{"formula": "In2Te3", "sg": "Cm", "case": "Sb substituting for Te (3-fold site), 1 in 21", "xc": "DFT-PBEsol", "lattice constant a [Å]": 7.512, "b [Å]": 13.09, "c-axis length [Å]": 4.317, "⟨dNN⟩ (dopant site, 3-fold coordination) [Å]": 2.804, "change in average atomic volume [%]": -0.710}
{"formula": "Sc₂Pt₃CuSi₄", "sg": "P-4m2", "case": "neutral vacancy on the platinum sublattice (VPt) (12-fold site), vs. pure elements, 40 atoms/cell", "xc": "DFT-r2SCAN", "defect formation energy [eV]": 2.69}
{"formula": "In₃Ga₄PAs₆", "sg": "P1", "case": "neutral vacancy on the gallium sublattice (VGa) (site 4 of 4), periodic cell with 28 atoms", "xc": "DFT-r2SCAN", "remark": "doubtful: the moment doesn't fit the electron count, so bands are partly filled on this k-mesh", "net spin magnetisation per cell [μB]": 0.556, "maximum atom-resolved spin moment [μB]": 0.104}
{"formula": "Y₂NiPd₇P₄", "sg": "C2", "case": "intermediate pair", "xc": "r²SCAN+SOC", "remark": "doubtful: it includes the strain energy of another functional's geometry", "energy of the pair relative to the two isolated defects [eV]": 0.097}